| Compound | Symmetry | System | Method | CBM depth below vacuum [eV] |
|---|---|---|---|---|
| CdSn4Te5 (110) surface | I4 | 7.0 Å film | r2SCAN+SOC | 3.8 |
| Sc2CrF8 | C2/m | (110) surface, 15.3 Å film | N12 | 5.1 |
| BaCdBiF (100) surface | P4/nmm | 4.6 Å film | GGA-PBEsol | 3.0 |
| 2H-CdI2 | P-3m1 | sheet, 1 layer | LDA+SOC | 4.2 |